Simulation summary

β-Si3N4(0001) with 6.0 Cl and 6.0 NH per nm², etch step (*N)2(*NH)SiCl + HF(g) + HF(g) → (*N)2SiClF + *NH2 + HF(g) (HF breaking the Si-N back bond (to *NH), with a second HF as the proton's relay), 1.50 nm² cell / r2SCAN+rVV10 (remark: the path runs on past a lower adduct) / r(Si–F) (newly formed bond, product): 1.64 angstrom / r(N–H) (newly formed bond, product): 1.01 angstrom
a-SiO₂ (1.4 free OH nm⁻²), etch step (*O)3Si(OH) + HF(g) + H2O(g) → (*O)3SiF + H2O(g) + H2O(g) (HF replacing OH, with H2O as the proton's relay), at the silicon atom originally bound to oxygen at 1.62, 1.63, 1.65 and 1.66 Å, with the 1.62 Å bond being cleaved, 1.45 nm² slab model / r2SCAN+rVV10 (remark: one patch of a glass that a learned potential made; one site of one small amorphous model; the surface is metastable, as it has a lower form) / r(Si–F) (newly formed bond, product): 1.58 angstrom